First-principles data

With SCAN, we obtain for Zr2Ti2Pt3Si5 (C2) (on the lattice of Zr2Ti2Ge3Si5) an average DOS within approximately ±0.4 eV of the Fermi level of 0.632 states/eV per atom. With HSE06@PBE, we obtain for BAl3As4 (P-4m2) a theoretical VBM–CBM gap of 1.60 eV. Calculations on SnSi7Ge8 (P-4m2) with GFN1-xTB (tight binding) (remark: doubtful: the gap is so narrow that the bands may be inverted) yield a harmonic mean of the directional hole effective masses of 0.180 m0. With MACE-MPA-0 (machine-learned potential), we obtain for Pd2Au2In3Sn (Amm2) (remark: without LO-TO splitting) a top zone-centre optical mode of 141 cm⁻¹. With GGA-PBE, we obtain for W4Cr (R-3m) (-2% biaxial strain in the (11-20) plane) an average DOS within approximately ±0.2 eV of the Fermi level of 0.541 states/eV per atom, a strain energy Es of 20.98 meV per atom and a mean in-plane stress σ∥ (positive = tensile) of -11.15 GPa. Calculations on rutile NiF2 (P42/mnm) with r²SCAN yield a Hill-averaged shear modulus GH of 42.80 GPa, an E_Hill of 115.7 GPa, a largest on-site spin moment of 1.739 Bohr magnetons, a Poisson's ratio νH in the Hill approximation of 0.352 and a speed of sound (longitudinal, polycrystalline) of 6.205 km s⁻¹. Experimentally, it has a shear modulus of 45.9 GPa (rutile, 300 K, Hill average from single-crystal elastic constants, ultrasonic pulse), an ordered moment of 2 μB (rutile, for Ni), a Poisson's ratio of 0.331 (rutile, 300 K, Hill average from single-crystal elastic constants, ultrasonic pulse) and a longitudinal speed of sound of 6.147 km/s (rutile, 300 K, isotropic Hill average from single-crystal elastic constants, ultrasonic pulse). With r²SCAN, we obtain for Pt2SeTe3 (P1) a theoretical VBM–CBM gap of 0.00 eV. With r²SCAN, we obtain for the Ti-Ag compound TiAg (Pm-3m) a magnetic moment of 0.57 μB/atom.